| crystal | space group | system | method | remark | result |
|---|---|---|---|---|---|
| α-gallium nitride | - | pair made of the H interstitial and a S-for-N substitution, net spin 0 μB at charge +2 and 1 μB at charge +1 | hybrid DFT (HSE06) | one charge is never the lowest (negative U); the pair isn't bound at some charges; from an extrapolated curve; such values missed their lab check | E_rel (q = +1, from the q = +2 geometry) 0.85 eV; HR factor, q = +1, starting at the q = +2 geometry 22 |
| nitrogen ingress at the (110) face of niobium | - | 1.6 N atoms/nm², from its most stable site on the surface to that up to 2.15 Å deep | RPBE on rescaled rev-vdW-DF2 geometries | the same calculation in rev-vdW-DF2 missed its lab check | overall activation barrier E_a (not ZPE-corrected) 1.25 eV |
| clean Ge(100)-p(2×2) surface with asymmetric dimers | - | C atom (in C6H18HfN3; bonded to 3 H and N; C-N 1.46 Å; one of 4 alike) of the adsorbed product of the step Hf(NMe2)3* → Hf(NMe2)2* + NMe2* (earlier: Hf(NMe2)4 dissociates at its bond to NMe2), coverage 0.78 per nm² | r2SCAN ΔSCF on r2SCAN+rVV10 geometries | not checked against measurements; the product may have lower forms | C 1s CLS referenced to C bonded to 3 H and N in free Hf(NMe2)4, average of 8 like atoms 0.41 eV; initial-state part of the C 1s shift relative to C bonded to 3 H and N in gaseous Hf(NMe2)4, a mean over 8 such atoms 2.08 eV; C 1s core-level shift, final-state (screening) term, referenced to the average over 8 C bound to 3 H and N in gaseous TDMAH -1.67 eV |
| product complex of the gas-phase abstraction Rh(Me-amd)(CO)2 + O → Rh(CH3NC(CH2)NCH3)(CO)2 + OH | - | triplet; Me-amd: N,N'-dimethylacetamidinate | PBE0-D3(BJ)//ωB97X-D3(BJ) | not checked against measurements | relative enthalpy ΔH at 298 K (isolated reactants taken as zero) -126.3 kJ/mol |
| non-crystalline In-Zn oxide of metal composition In:Zn = 1:2 | - | Zn atom (bonded to 5 O; 3.55 Å from the defect) at interstitial H (charge -1; as a hydroxyl; nearest metals Zn at 2.2 Å, Zn at 2.4 Å, Zn at 2.5 Å, Zn at 2.5 Å and Zn at 2.6 Å) | LAK on r2SCAN geometries | such values missed their lab check; a learned potential made the glass; it may ionize in a larger cell; metals trap two of the electrons, and in HSE06 such forms are almost never as stable as charge +1; includes a lasting rearrangement of the glass | ⁶⁷Zn NQCC (C_Q) 17.9 MHz |
| baddeleyite (zirconia) | - | pair made of a N-for-O substitution and an Al-for-Zr substitution, charge +3, spin 1/2, on the O site with 3 Zr at a mean 2.09 Å, about C1 symmetry, nucleus: Zr with 7 O at 2.07 to 2.31 Å, 3.23 Å from the atom with the most spin | hybrid DFT (HSE06) | the isotropic part is numerically unsure by about 3 MHz; the isotropic part lacks core polarization | ⁹¹Zr Fermi contact term A_iso -19.6 MHz |
| homogeneous gas-phase protolytic reaction between SiH3N(CH3)2 and (CH3)2NNH2 producing SiH3NHN(CH3)2 and HN(CH3)2 | - | - | PW6B95-D3(BJ)//ωB97X-D3(BJ) | the same calculation in ωB97M-V missed its lab check on activation energies | 298 K activation enthalpy for the singlet channel measured from the separated-reactant asymptote 94.4 kJ/mol |
| IrSi | Pnma | Ta on Si's site, rich limits set by the pure elements or spontaneous vacancies, ignoring other compounds | optB86b-vdW on r2SCAN geometries | not checked against measurements | Ta impurity formation energy in the Ir-rich limit, referenced to bulk Ta -0.18 eV; Ta impurity formation energy in the Si-rich limit, referenced to bulk Ta 1.12 eV |
| polar orthorhombic (Pca21) ZrO2 with Ca on 3.12% of the cation sites and W on 3.12% of the cation sites | - | stress-free, one quasi-random Zr30CaWO64 cell, single domain, axis 1 the long one and 3 along the polarization as counted from fluorite | hybrid DFT (HSE06) | not checked against measurements | elastic modulus C44 85 GPa; elastic modulus C55 74 GPa; elastic modulus C66 114 GPa |
| vacancy-compensated Mg-doped Pca2₁ ZrO2, Mg on 6.25% of cation sites and vacancies on 3.12% of O sites | - | (001) film at 0% biaxial strain, one quasi-random Zr30Mg2O62 cell, uniform polarization reversal through the tetragonal structure | r2SCAN+rVV10 | this method missed its lab check; the polar phase is strongly distorted; probably an upper bound; real films switch at far lower fields | forward-switching intrinsic E_c, from the steepest gradient of the energy–polarization path 4.2 MV/cm; backward intrinsic coercive field (maximum-slope estimate from the switching path) 5.0 MV/cm |
| B on Si's site with added H near the interface of SiO2 on Si(001) (model 3) | - | 3.5 Å into the Si from interface 1 | HISS | one site in one model; the same calculation in HSE06 missed its lab check | (0/-1) charge transition level above the Si VBM 1.19 eV |
| hydrogen interstitial (H_i) in a-In-Hf-Zn-O with In:Hf:Zn = 3:1:2 | - | mean over O sites bonded to 1 In + 3 Zn | DFT (r2SCAN) | a learned potential made the glass; not checked against measurements | energy referenced to the average over O sites, charge +1 -0.16 eV |
| hafnon (hafnium silicate) | - | Cu-for-Si substitution, in the growth that favours it most, with chemical potentials relative to the elements of -0.47 eV for Cu and -7.1 eV for Si | r2SCAN with HSE06 band edges | an unsure finite-size correction; not checked against measurements | defect formation energy ΔH_D,q (q = -3, E_F = E_V) 14.03 eV |
| Janus monolayer SnSiTe2 of SnS type with Si–Te in the top sublayer and Sn–Te in the bottom sublayer | - | in a form with no polar shift, on its own relaxed lattice | DFT (r2SCAN) | not checked against measurements; the gap closes away from the polar form, so it's sensitive to the k-mesh | ΔE vs. the polar structure 153.24 meV per 4-atom cell |
| α-quartz GeO2 | P3121 | vacancy of Ge next to a vacancy of O, charge -2, atom: Ge with 5 O at 1.81 to 1.93 Å, 2.2 Å from the defect | DFT (r2SCAN) | - | ground-state partial charge on germanium from Bader analysis 2.56 e; change in Ge Bader charge relative to the perfect crystal 0.04 e |
| monoclinic hafnium oxide | P21/c | pair made of a Sn-for-Hf substitution and an In-for-Hf substitution, charge 0, spin 1/2, about C1 symmetry, nucleus: Sn with 7 O at 2.03 to 2.44 Å, part of the defect, 5.22 Å from the atom with the most spin | hybrid DFT (HSE06) | a lower, rearranged state exists | net unpaired spin inside the atomic Voronoi polyhedron 0.000 electrons |